Simulation summary

r2SCAN with semicore states predicts that a Zn atom (bonded to 4 O at 1.92 to 2.18 Å) in amorphous In-Zn oxide (In:Zn = 1:3) (defect-free, quenched sample 3) (remark: such values missed their lab check; a learned potential made the glass) has a ⁶⁷Zn quadrupolar coupling constant C_Q of 29.3 MHz.
r2SCAN meta-GGA gives a Zn atom (bonded to 4 O at 1.90 to 2.05 Å) (the higher in coupling of 2 such) in amorphous In-Ga-Zn-O (In:Ga:Zn = 3:1:2) (quenched sample no. 4, free of defects) (remark: such values missed their lab check; a learned potential made the glass) a ⁶⁷Zn quadrupolar coupling constant C_Q of 24.5 MHz and an asymmetry ηQ of the quadrupole coupling tensor of 0.33.
r2SCAN with semicore states predicts that a Zn atom (bonded to 4 O at 1.94 to 2.10 Å) in amorphous In-Ga-Zn-O (In:Ga:Zn = 2:2:1) (quenched sample no. 1, free of defects) (remark: such values missed their lab check; a learned potential made the glass; the sign means little, as η is near 1) has a ⁶⁷Zn quadrupolar coupling constant C_Q of -12.6 MHz.
LAK on r2SCAN geometries predicts that a Zn atom (bonded to 4 O; 3.26 Å from the defect) at an O vacancy holding two H (charge 0; as two H on metals; the missing O was bonded to 2 In and 1 Ga; nearest metals In at 1.8 Å, Ga at 1.8 Å, In at 2.3 Å, Ga at 3.1 Å and Ga at 3.2 Å) in amorphous In-Ga-Zn-O (In:Ga:Zn = 1:3:2) (remark: such values missed their lab check; a learned potential made the glass) has a ⁶⁷Zn quadrupolar coupling constant C_Q of 24.4 MHz.
LAK on r2SCAN geometries predicts that a Zn atom (bonded to 4 O; 3.98 Å from the defect) at an O vacancy (charge +2; the missing O was bonded to 3 Ga; nearest metals Ga at 2.5 Å, Ga at 2.6 Å, Ga at 2.8 Å, Zn at 3.5 Å and Ga at 3.6 Å) in amorphous In-Ga-Zn oxide (In:Ga:Zn = 1:2:1) (remark: such values missed their lab check; a learned potential made the glass; includes a lasting rearrangement of the glass) has a ⁶⁷Zn quadrupolar coupling constant C_Q of -17.7 MHz.
r2SCAN meta-GGA predicts that a Zn atom (bonded to 5 O; 3.99 Å from the defect) at an O vacancy (charge 0; the missing O was bonded to 2 In, 1 Ga and 1 Zn; nearest metals Ga at 1.6 Å, Zn at 1.7 Å, In at 2.5 Å, In at 3.2 Å and Ga at 3.8 Å) in low-density non-crystalline InGaZnO4 (mass density 5.24 g/cm³) (remark: such values missed their lab check; a learned potential made the glass) has a ⁶⁷Zn quadrupolar coupling constant C_Q of 7.8 MHz and an asymmetry ηQ of the quadrupole coupling tensor of 0.85.
HSE06 on r2SCAN geometries gives a Zn atom (bonded to 4 O; 2.69 Å from the defect) at an O vacancy (charge +2; the missing O was bonded to 3 In and 1 Zn; nearest metals In at 2.3 Å, In at 2.7 Å, Zn at 2.7 Å, In at 2.8 Å and In at 3.4 Å) in amorphous In-Ga-Zn-O (In:Ga:Zn = 5:1:3) (remark: such values missed their lab check; a learned potential made the glass; includes a lasting rearrangement of the glass; the sign means little, as η is near 1) a ⁶⁷Zn quadrupolar coupling constant C_Q of -23.9 MHz.
LAK on r2SCAN geometries predicts that a Zn atom (bonded to 5 O; 3.28 Å from the defect) at an O vacancy holding one H (charge +1; as H on metal; the missing O was bonded to 1 In, 1 Ga and 2 Zn; nearest metals Ga at 1.8 Å, Zn at 2.0 Å, Zn at 2.4 Å, In at 2.6 Å and Zn at 3.5 Å) in amorphous In-Ga-Zn-O (In:Ga:Zn = 2:1:3) (remark: such values missed their lab check; a learned potential made the glass) has a ⁶⁷Zn quadrupolar coupling constant C_Q of 30.7 MHz.
r2SCAN with semicore states gives a Zn atom (bonded to 4 O at 1.87 to 2.03 Å) in amorphous In-Ga-Zn-O (In:Ga:Zn = 4:2:3) (quenched sample no. 3, free of defects) (remark: such values missed their lab check; a learned potential made the glass) a ⁶⁷Zn quadrupolar coupling constant C_Q of -18.0 MHz.
HSE06 on r2SCAN geometries predicts that a Zn atom (bonded to 4 O; 3.34 Å from the defect) at an O vacancy holding two H (charge 0; as two H on metals; the missing O was bonded to 2 In and 2 Zn; nearest metals Zn at 2.0 Å, In at 2.1 Å, In at 2.2 Å, Zn at 2.5 Å and Zn at 3.4 Å) in amorphous In-Ga-Zn-O (In:Ga:Zn = 2:1:1) (remark: such values missed their lab check; a learned potential made the glass) has a ⁶⁷Zn quadrupolar coupling constant C_Q of -21.4 MHz.
LAK on r2SCAN geometries gives a Zn atom (with a share of the trapped electrons; neighbours O at 1.97, 2.02 and 2.18 Å; nearest metal Zn at 2.45 Å; 1.6 Å from the defect) at an O vacancy holding one H (charge -1; as H on metal; the missing O was bonded to 1 Ga and 3 Zn; nearest metals Zn at 1.5 Å, Zn at 1.6 Å, Zn at 1.8 Å, Zn at 2.0 Å and Zn at 3.3 Å) in non-crystalline Ga-Zn oxide of metal composition Ga:Zn = 1:2 (remark: such values missed their lab check; a learned potential made the glass; metals trap two of the electrons, and in HSE06 such forms are almost never as stable as charge +1) a ⁶⁷Zn quadrupolar coupling constant C_Q of -21.5 MHz and an asymmetry ηQ of the quadrupole coupling tensor of 0.75.
LAK on r2SCAN geometries predicts that a Zn atom (bonded to 4 O at 1.92 to 2.04 Å) in amorphous In-Ga-Zn oxide (In:Ga:Zn = 4:1:1) (defect-free, quenched sample 1) (remark: such values missed their lab check; a learned potential made the glass) has a ⁶⁷Zn quadrupolar coupling constant C_Q of -17.0 MHz.
HSE06 on r2SCAN geometries gives a Zn atom (bonded to 4 O; 3.97 Å from the defect) at an O vacancy (charge 0; the missing O was bonded to 1 In, 1 Ga and 1 Zn; nearest metals Ga at 1.6 Å, Zn at 1.6 Å, In at 2.0 Å, In at 3.5 Å and Ga at 3.6 Å) in amorphous In-Ga-Zn-O (In:Ga:Zn = 2:1:2) (remark: such values missed their lab check; a learned potential made the glass) a ⁶⁷Zn quadrupolar coupling constant C_Q of 15.6 MHz.
HSE06 on r2SCAN geometries gives a Zn atom (bonded to 5 O; 3.48 Å from the defect) at an O vacancy holding one H (charge +1; as H on metal; the missing O was bonded to 4 In; nearest metals In at 2.0 Å, In at 2.3 Å, In at 2.6 Å, In at 2.7 Å and Ga at 3.4 Å) in amorphous In-Ga-Zn-O (In:Ga:Zn = 10:1:1) (remark: such values missed their lab check; a learned potential made the glass) a ⁶⁷Zn quadrupolar coupling constant C_Q of 16.1 MHz.
HSE06 on r2SCAN geometries predicts that a Zn atom (bonded to 4 O; 3.59 Å from the defect) at interstitial H (charge -1; as a hydroxyl; nearest metals Zn at 2.4 Å, Zn at 2.5 Å, In at 2.6 Å, Zn at 2.7 Å and In at 2.9 Å) in amorphous In-Zn oxide (In:Zn = 1:5) (remark: such values missed their lab check; a learned potential made the glass; it may ionize in a larger cell; metals trap two of the electrons, and in HSE06 such forms are almost never as stable as charge +1) has a ⁶⁷Zn quadrupolar coupling constant C_Q of 19.5 MHz.
HSE06 on r2SCAN geometries predicts that a Zn atom (bonded to 4 O; 3.48 Å from the defect) at interstitial H (charge -1; as H on metal; nearest metals Ga at 1.6 Å, Zn at 2.4 Å, Ga at 3.0 Å, Ga at 3.2 Å and Zn at 3.3 Å) in amorphous Ga-Zn oxide (Ga:Zn = 1:1) (remark: such values missed their lab check; a learned potential made the glass; usually not the lowest form at this charge) has a ⁶⁷Zn quadrupolar coupling constant C_Q of -15.0 MHz.
LAK on r2SCAN geometries predicts that a Zn atom (bonded to 4 O; to 5 O without the defect; 3.66 Å from the defect) at an O vacancy holding one H (charge -1; as H on metal; the missing O was bonded to 1 In, 1 Ga and 2 Zn; nearest metals Zn at 1.9 Å, Ga at 1.9 Å, In at 2.2 Å, Zn at 2.3 Å and Zn at 3.4 Å) in amorphous In-Ga-Zn oxide (In:Ga:Zn = 5:1:6) (remark: such values missed their lab check; a learned potential made the glass; it may ionize in a larger cell; metals trap two of the electrons, and in HSE06 such forms are almost never as stable as charge +1) has a ⁶⁷Zn quadrupolar coupling constant C_Q of 16.8 MHz.
LAK on r2SCAN geometries gives a Zn atom (bonded to 4 O; 3.75 Å from the defect) at an O vacancy (charge +2; the missing O was bonded to 1 In, 2 Ga and 1 Zn; nearest metals Zn at 2.3 Å, In at 2.6 Å, Ga at 2.8 Å, Ga at 2.9 Å and Ga at 3.1 Å) in amorphous In-Ga-Zn-O (In:Ga:Zn = 1:3:6) (remark: such values missed their lab check; a learned potential made the glass) a ⁶⁷Zn quadrupolar coupling constant C_Q of 43.1 MHz.
r2SCAN meta-GGA predicts that a Zn atom (bonded to 5 O; 3.98 Å from the defect) at an O vacancy holding one H (charge -1; as H on metal; the missing O was bonded to 3 In and 1 Ga; nearest metals Ga at 1.6 Å, In at 1.7 Å, In at 2.3 Å, In at 2.5 Å and Ga at 3.7 Å) in amorphous In-Ga-Zn-O (In:Ga:Zn = 3:2:1) (remark: such values missed their lab check; a learned potential made the glass; it may ionize in a larger cell; metals trap two of the electrons, and in HSE06 such forms are almost never as stable as charge +1) has a ⁶⁷Zn quadrupolar coupling constant C_Q of -23.9 MHz and an asymmetry ηQ of the quadrupole coupling tensor of 0.65.
r2SCAN meta-GGA gives a Zn atom (bonded to 4 O; 2.61 Å from the defect) at interstitial H (charge +1; as a hydroxyl; nearest metals Zn at 2.4 Å, Zn at 2.6 Å, Zn at 2.6 Å, Zn at 2.6 Å and Zn at 2.7 Å) in non-crystalline In-Zn oxide of metal composition In:Zn = 1:2 (remark: such values missed their lab check; a learned potential made the glass; the structure isn't a minimum in HSE06) a ⁶⁷Zn quadrupolar coupling constant C_Q of 31.2 MHz and an asymmetry ηQ of the quadrupole coupling tensor of 0.44.
LAK on r2SCAN geometries predicts that a Zn atom (bonded to 4 O; 2.20 Å from the defect) at interstitial H (charge -1; as a hydroxyl; nearest metals Zn at 2.2 Å, Zn at 2.3 Å, In at 2.5 Å, Zn at 2.7 Å and Zn at 2.9 Å) in amorphous In-Ga-Zn oxide (In:Ga:Zn = 1:1:4) (remark: such values missed their lab check; a learned potential made the glass; metals trap two of the electrons, and in HSE06 such forms are almost never as stable as charge +1; includes a lasting rearrangement of the glass) has a ⁶⁷Zn quadrupolar coupling constant C_Q of -22.8 MHz.
r2SCAN meta-GGA predicts that a Zn atom (bonded to 4 O; 2.91 Å from the defect) at an O vacancy holding one H (charge -1; as H on metal; the missing O was bonded to 1 Ga and 2 Zn; nearest metals Zn at 1.6 Å, Zn at 1.9 Å, Ga at 2.0 Å, Zn at 2.9 Å and Ga at 3.3 Å) in amorphous In-Ga-Zn-O (In:Ga:Zn = 1:1:2) (remark: such values missed their lab check; a learned potential made the glass; it may ionize in a larger cell; metals trap two of the electrons, and in HSE06 such forms are almost never as stable as charge +1) has a ⁶⁷Zn quadrupolar coupling constant C_Q of -26.3 MHz and an asymmetry ηQ of the quadrupole coupling tensor of 0.56.
r2SCAN meta-GGA gives a Zn atom (with a share of the trapped electrons; neighbours O at 1.95 and 1.99 Å; nearest metal Zn at 2.39 Å; 1.36 Å from the defect) at an O vacancy (charge 0; the missing O was bonded to 4 Zn; nearest metals Zn at 1.4 Å, Zn at 1.9 Å, Zn at 1.9 Å, Ga at 3.3 Å and Zn at 3.5 Å) in non-crystalline Ga-Zn oxide of metal composition Ga:Zn = 1:5 (remark: such values missed their lab check; a learned potential made the glass) a ⁶⁷Zn quadrupolar coupling constant C_Q of 39.5 MHz and an asymmetry ηQ of the quadrupole coupling tensor of 0.77.
r2SCAN meta-GGA predicts that a Zn atom (bonded to 4 O; 3.42 Å from the defect) at an O vacancy (charge +2; the missing O was bonded to 1 In and 2 Ga; nearest metals Ga at 2.6 Å, In at 2.7 Å, Ga at 3.1 Å, Ga at 3.3 Å and Zn at 3.4 Å) in amorphous In-Ga-Zn-O (In:Ga:Zn = 1:4:1) (remark: such values missed their lab check; a learned potential made the glass; includes a lasting rearrangement of the glass) has a ⁶⁷Zn quadrupolar coupling constant C_Q of 22.2 MHz and an asymmetry ηQ of the quadrupole coupling tensor of 0.67.